DFT results

When HgPb3Te4 in Pm-3m is calculated with DFT-r2SCAN (remark: doubtful: the cell and its end members may not have kept one structure), the enthalpy of mixing ΔH_mix from the Fm-3m end members PbTe and HgTe is 32.88 meV per atom.